{"compound": "Au diffusion along the Σ5 (310)[001] symmetric tilt grain boundary in fcc Cu", "method": "DFT (r2SCAN)", "remark": "this method missed its lab check", "migration barrier of the pair of substitutional Au and a vacancy on Cu sites (along [001]) [eV]": 0.99, "migration barrier of the pair of substitutional Au and a vacancy on Cu sites (along [1-30]) [eV]": 1.16, "migration barrier of the Au interstitial or interstitialcy (along [001]) [eV]": 1.17, "migration barrier of the Au interstitial or interstitialcy (along [1-30]) [eV]": 1.32}